Calculated properties

AgZnPS4 (space group I-4)
functional: r2SCAN
constant-volume specific heat (Cv, 298 K): 0.458 J/(g K)

AsBa2MgSb (space group No. 36)
functional: r2SCAN+rVV10 and r2SCAN
stiffness coefficient c11: 75.9 GPa
stiffness coefficient c12: 24.1 GPa
stiffness coefficient c13: 22.7 GPa
stiffness coefficient c22: 55.5 GPa
stiffness coefficient c23: 27.3 GPa
stiffness coefficient c33: 37.5 GPa

Ag2GeS4Sr (space group No. 23)
functional: r2SCAN
maximum thickness-shear-mode (TSM) coupling coefficient k²: 0.9 %
thin-film piezo coefficient e31f (max.): 0.17 C/m²
largest energy harvesting figure of merit e31,f²/ε: 0.26 GPa

Bi2F8Sr (space group No. 12), conduction-band electrons
functional: r2SCAN + SOC
thermopower S with 1e+18 carriers/cm³ at 900 K: -808 μV K⁻¹
thermopower S with 1e+19 carriers/cm³ at 900 K: -609 μV K⁻¹
thermopower S with 1e+20 carriers/cm³ at 900 K: -411 μV K⁻¹
thermopower S with 1e+21 carriers/cm³ at 900 K: -210 μV K⁻¹